Computed values

Task: estimate the r2SCAN+rVV10 with HSE06 band edges result for the ML PtS2/TaN(110) interface (remark: the sheet didn't stay whole; this method failed a lab check: a barrier's change between two contacts, against spectra).
Answer: n-type Schottky barrier 1.77 eV and p-type Schottky barrier 0.879 eV